Simulation summary

GGA-PBEsol predicts that LaCuHf2N4 (Cmcm) (remark: doubtful: the gap is so narrow that the bands may be crossed or inverted) has a calculated band gap Eg of 0.10 eV.

WC gives a rhombohedral diindium trioxide(0001) slab (7.3 Å thin film) a surface energy σ of 1.16 J/m².

HSE predicts that GaAlBN3 (Cc) has a calculated maximum gap around the Fermi energy of 5.322 eV and a calculated occupied-unoccupied gap of 5.322 eV.

mBEEF gives MgSiSbAs (I212121) a mean atomic volume of 26.5 Å^3/atom.

WC gives the (110) surface of CdSiSb2 (I-42d) (4.5 Å film) (remark: doubtful: it includes the strain energy of another functional's geometry) a surface energy σ of 0.48 J/m².

r²SCAN gives the (110) surface of MgMnAu2 (P4/mmm) (6.8 Å film) a net magnetization of 1.15 μ_B/atom.

r²SCAN gives a neutral Ti vacancy defect in Ti2Ir2Sn (P4/mbm) (30-atom host supercell) a mean density of states in a window of roughly ±0.4 eV centred on EF of 0.526 states/eV per atom.

GGA-PBEsol predicts that a caesium magnesium bromide(10-10) slab (P63/mmc) (13.1 Å thin film) has a surface energy σ of 0.09 J/m².

vdW-DF-cx gives a Ga substitutional on Au in Ba2AuZn3 (Fmmm) (1 of 4 replaced) (remark: doubtful) a substitution energy of 0.46 eV.

HSEsol predicts that the (11-20) surface of Ti2VC (P63/mmc) (5.9 Å film) has a mean density of states in a window of roughly ±0.2 eV centred on EF of 0.363 states/eV per atom.

rMS-RPBEl gives a neutral Ti-on-Al antisite defect (next to 8 Al and 4 Nb) in Ti3Nb3Al10 (Cmmm) (32-atom host supercell) a mean density of states in a window of roughly ±0.4 eV centred on EF of 0.564 states/eV per atom.

GGA-PBEsol gives a KNaZnO2(110) slab (C2/c) (9.7 Å thin film) an electron affinity of 1.44 eV.